First-principles data

- pristine W(110), reaction HfCl4 → HfCl3* + Cl* at a full inhibitor layer of 1,2,4-triazole (bound by triazole → C2H3N3*; 2.7 per nm²), in-plane cell area 1.48 nm², pressure of the gas 10 Pa: transition-state theory on r2SCAN+rVV10 (remark: not checked against measurements; with estimated vibrations) Arrhenius activation energy of the reaction from the adsorbed state (250 °C) 0.08 eV, log10 of the prefactor of the reaction from the adsorbed state in s⁻¹ (250 °C) 13.1, log10 of the rate constant of the reaction from the adsorbed state in s⁻¹ (250 °C) 12.3, log10 of the reverse rate constant in s⁻¹ (250 °C) 8.0, log10 of the forward rate per site in s⁻¹, ignoring the reverse reaction (250 °C) 4.1
- SiH2Cl2 adsorbate on a bare α-Al2O3(0001) slab, coverage 0.73 per nm², reacted: split into SiH2 (on O) and 2 × Cl (on Al), 2 Si-Cl bonds opened: ωB97M-V//r2SCAN+rVV10 (remark: not checked against measurements; other products may be lower) reactive adsorption energy from the gas (negative if exothermic) -3.16 eV
- O vacancy near the (0001)-oriented 4H-SiC/Al2O3 interface, Al2O3/4H-SiC interface #1 (Si-face, (0001)), 2.9 Å on the amorphous Al2O3 side, bonded to 3 Al: r²SCAN (remark: one site in one model; includes a wider rearrangement of the stack; not converged with the cell's size; a lower structure may be missing; the same calculation in HSE06 missed its lab check) transition level above valence band of 4H-SiC (+2/0) 1.31 eV
- Ni(Me-amd)2 adsorbed on Si-terminated NiSi2(111), Me-amd: N,N'-dimethylacetamidinate: detailed balance with unit sticking on rev-vdW-DF2 (remark: this method missed its lab check on binding energies) log10 of the desorption rate constant in s⁻¹ (200 °C) -19.9, log10 of the desorption rate constant in s⁻¹ (300 °C) -12.8, log10 of the desorption rate constant in s⁻¹ (400 °C) -7.8
- two-atom system of uncharged Ar and Au in free space, lowest state identified, atoms colliding head-on, vs. initial relative kinetic energy: scalar-relativistic MP2 (remark: not checked against measurements) distance of closest approach (at 1 eV) 2.209 Å, distance of closest approach (at 3 eV) 1.924 Å, distance of closest approach (at 10 eV) 1.637 Å, distance of closest approach (at 30 eV) 1.378 Å, distance of closest approach (at 100 eV) 1.093 Å, distance of closest approach (at 300 eV) 0.854 Å
- HfN (hafnium(III) nitride) (Fm-3m, no. 225), vacancy-mediated Hf self-diffusion, self-diffusion, μ limits set by elemental reference phases or by vacancy formation energy reaching zero, no competing compounds included: PBEsol on r2SCAN geometries (remark: the same calculation in r2SCAN missed its lab check; diffusion in real samples may be far faster) activation energy of diffusion with equilibrium vacancies (Hf-rich) 6.80 eV, activation energy of diffusion with equilibrium vacancies (N-rich) 4.90 eV
- a-Zn2SiO4, reaction Si-O + H2O → Si-OH + H-O of one molecule with one Si-O bond, for cleavage of one typical Si–O bond of length 1.62 Å, Si center bound to 4 O, departing O bound to 1 Si and 2 Zn, angles at O of 120° and 141° to the bond: rev-vdW-DF2 on r2SCAN+rVV10 geometries (remark: barely checked against measurements; a learned potential made the glass; other bonds change too; probably about 0.2 eV too low, to judge by coupled cluster on molecules; the search is unsure in glasses with a metal; the highest of 2 saddles; includes the molecule's move from another atom, where it may react more easily; the attacked bond doesn't fully break) activation barrier (from the molecule's lowest state beside the bond) 0.49 eV
- the gas-phase reaction Al(N(CH3)2)2Cp → Al(N(CH3)2)Cp + N(CH3)2: r2SCAN-D4//PBE0-D3(BJ) (remark: not checked against measurements) reaction enthalpy at 298 K 321.9 kJ/mol